[MACE-MPA-0 (machine-learned potential)] Zr2PdPt3Si4 (space group C222) (remark: doubtful): enthalpy of mixing ΔH_mix from the I4/mmm end members ZrPt2Si2 and ZrPd2Si2 = -14.21 meV/atom